Calculated properties

At the DFT (LDA) level, a (110) superlattice of rock-salt MgO and BeO (2 and 2 cation planes in turn, stress-free, space group P1, pseudocubic axes a ≤ b, single domain at 0 K and fixed strain) (remark: not checked against measurements; the rock-salt cell is probably only metastable; r2SCAN+rVV10 misses the rise in permittivity seen in real (Be,Mg)O films) shows an effective dielectric permittivity across the layers for a field swing of ±1 MV/cm of 7.39, a ΔP⊥ at an out-of-plane field of 1 MV/cm of 0.57 μC cm⁻² and a stored energy density at an out-of-plane field of 1 MV/cm of 0.28 J/cm³.
According to B3LYP-D4/C-PCM, the first intermediate in the aqueous cleavage of the Si-Si bond of Si(SiH3)(OH)2-SiH3 (a cluster model of silicon) by OH⁻ (3 further explicit waters, etchant at 1 mol/L, associative path; at this point: adduct) has a Si–Si(leaving group) distance of 2.493 angstrom.
At the optB88-vdW//rev-vdW-DF2 level, HCOO/Mo(110) (1.12 nm² surface supercell) (remark: at best metastable in rev-vdW-DF2; a forced packing, past saturation) shows a coverage-dependent average formation energy per adsorbate, θ = 12.5 nm⁻², relative to H2O, CH4 and H2 in the gas phase of 1.28 eV.
At the ωB97M-V//r2SCAN+rVV10 level, the reaction O-H* + HfCp(OMe)3 → O-Hf(C5H5)(OMe)2* + MeOH (HfCp(OMe)3 = (cyclopentadienyl)trimethoxohafnium) on a-HfO2 (6.7 OH/nm²) (1.19 nm² surface unit cell) (remark: not checked against measurements; includes a surface proton's move; one patch of a glass that a learned potential made) shows a reaction energy from the separated reactants to the adsorbed products of -2.10 eV, an overall reaction energy, separated reactants to separated products of -1.50 eV and a byproduct desorption energy, E_des of 0.59 eV.
According to HSE06 on r2SCAN geometries, a Zn atom (neighbours O at 1.89, 1.90, 1.93 and 2.10 Å; nearest metal Ga at 3.06 Å; 4.76 Å from the defect) at an O vacancy (charge +1; the missing O was bonded to 1 In, 1 Ga and 1 Zn; nearest metals In at 1.9 Å, Zn at 2.0 Å, Ga at 2.6 Å, Ga at 3.7 Å and Ga at 3.9 Å) in amorphous 1:2:1 indium-gallium-zinc oxide (remark: not checked against measurements; a learned potential made the glass; the isotropic part lacks core polarization; this form is never the stable one in HSE06) has an isotropic ⁶⁷Zn hyperfine coupling constant of 5.5 MHz, a smallest-magnitude ⁶⁷Zn A-tensor principal component of 4.8 MHz, an intermediate-magnitude ⁶⁷Zn A-tensor principal component of 5.2 MHz and a ⁶⁷Zn hyperfine principal value (largest in magnitude) of 6.5 MHz.
According to HSE06 ΔSCF on r2SCAN geometries, an O atom (neighbours Zn at 1.93 Å (which has 4 O), Zn at 1.95 Å (3 O), In at 2.01 Å (5 O); 2.89 Å from the defect) at an O vacancy holding one H (charge +1; as H on metal; the missing O was bonded to 4 Zn; nearest metals Zn at 1.8 Å, Zn at 1.8 Å, Zn at 2.4 Å, Zn at 2.9 Å and Zn at 3.1 Å) in In-Zn-O in the amorphous phase (In:Zn at. ratio 1:5) (remark: not checked against measurements; a learned potential made the glass; without the cell's charged background, about 0.2 eV higher per unit of positive charge) has an EB(O 1s) − ⟨EB(O 1s, defect-free film)⟩ of -0.88 eV.
According to ωB97M-V/SMD//B3LYP-D4, the Si–O bond-breaking reaction of the SiO2 model cluster Si(OH)3-OSi(OH)3 with HO2⁻ (O–O bond retained) in water (explicit solvation by 3 further H2O, 1 mol dm⁻³ etchant, by an associative mechanism) (remark: this method missed its lab check; the change with temperature is unreliable) has an activation free energy at 80 °C (largest rise from the reactants or any earlier minimum) of 59.5 kJ mol⁻¹ and a log10 k (Eyring, per bond, k in s⁻¹, 80 °C, 1 M etchant) of 4.1.
At the PBE0-D3(BJ) level, gaseous Ti(C5Me5)(OiPr)3 shows a shortest Ti-C bond length (center to ligand) of 2.361 angstrom, a longest titanium-carbon distance from centre to ligand of 2.404 angstrom, a shortest Ti-O bond length (center to ligand) of 1.792 angstrom, a longest titanium-oxygen distance from centre to ligand of 1.842 angstrom, an IAO partial charge of the central Ti atom of 1.43 e and a Bader charge of the central Ti atom of 2.17 e.